DFT results

ordered Mg0.75Zn0.25SiO3 (No. 5)
functional: GGA-PBEsol
excess enthalpy over a mechanical mixture of Ibam ZnSiO3 and Ibam MgSiO3: -2.199 meV per atom

ordered Al0.5Ga0.5I3O9 (No. 143)
functional: GGA-PBEsol
ΔEf: -0.8 eV/atom

ordered GaP0.25As0.5Sb0.25 (No. 111)
functional: r²SCAN
incompressibility: 69 GPa

GaAlN2 (Cm)
functional: PBE+D3(BJ)
calculated Eg (direct): 2.754 eV

AlBSb2 (R3m), (11-20) surface, 6.0 Å film
functional: WC
work function Φ: 4.0 eV

ordered Hg0.5Zn0.5Te (No. 160), (11-20) facet, 11.3 Å film
functional: PET-MAD-S 1.6 (machine-learned potential)
surface energy per unit area: 0.2 J m⁻²

ordered HfSe0.75S1.25 (No. 8), two-dimensional (2D) nanosheet, 2 layers
functional: r2SCAN+rVV10
electron affinity χ: 5.2 eV

ordered ZnS0.5Se0.5 (No. 21), neutral Zn monovacancy, under +0.75% of biaxial strain in the (110) plane ({100} on the underlying cubic axes), 32-atom cell, from the pure elements
functional: rSCAN
remark: doubtful: it includes the strain energy of another functional's geometry
defect formation enthalpy ΔHf: 4.2 eV

ReMoO6 (P4mm), Ta substituting for Mo, 1 in 4
functional: GGA-PBEsol
average DOS within approximately ±0.4 eV of the Fermi level: 0.153 states/eV per atom

1T-TiSe2, two-dimensional (2D) nanosheet, 2 layers
functional: DFT-LDA
work function Φ: 5.6 eV

In2GaBAlSb5 (C2)
functional: GGA-PBEsol
ΔEf: 0.1 eV/atom

wurtzite HgSe (P63mc), (11-20) surface, 8.7 Å film
functional: GGA-PBEsol
mean NN distance: 2.601 Å
vertical distance between the film's topmost and bottommost nuclei: 6.905 Å
smallest interatomic separation: 2.586 Å

CdPd5Au3In3Sn3 (No. 157), far pair
functional: GGA-PBEsol
average DOS within approximately ±0.4 eV of the Fermi level: 0.342 states/eV per atom

zinc-blende AlP
functional: DFT-LDA
ω_max(Γ) of the simulation cell: 441.5 cm-1

Zr2Al (No. 140), (101) facet, 12.7 Å film
functional: GGA-PBE
average DOS within approximately ±0.2 eV of the Fermi level: 1.153 states/eV per atom

AgAl (No. 187)
functional: r²SCAN
average DOS within approximately ±0.2 eV of the Fermi level: 0.217 states/eV per atom
average vF: 10.39 10⁵ m/s

TiMo3C2N2 (P-3m1), S substituting for C, 1 in 8
functional: PET-OMat-S (machine-learned potential)
ΔE_sub: 0.5 eV

ordered In0.25Ga0.75N (No. 156), Si on the Ga site (site 1 of 3), 1 in 12
functional: GGA-PBEsol
cell parameter a: 3.245 Å
lattice parameter c: 10.76 Å
average nearest-neighbor distance at the 4-coordinate dopant site: 1.807 Å
change in cell volume per atom: -0.732 %

NaAlSSe (No. 160), (11-20) facet, 12.6 Å film
functional: DFT-LDA
surface energy per unit area: 0.6 J m⁻²

SiSn (Ama2)
functional: r²SCAN
average DOS within approximately ±0.4 eV of the Fermi level: 0.356 states/eV per atom

α-WSi2, (001) facet, 15.7 Å film
functional: rev-vdW-DF2
average DOS within approximately ±0.2 eV of the Fermi level: 0.360 states/eV per atom

KLi2PS4 (No. 121), (100) facet, 16.3 Å film
functional: GGA-PBE
VBM depth below vacuum: 5.8 eV

Sn5SiGe6 (No. 157)
functional: PET-OMAD-S (machine-learned potential)
atomic volume: 27 Å^3/atom

ScCd3 (No. 194)
functional: GGA-PBEsol
cell parameter a: 6.277 Å
lattice parameter c: 4.806 Å
experiment: a = 6.33 Å (Ni3Sn type)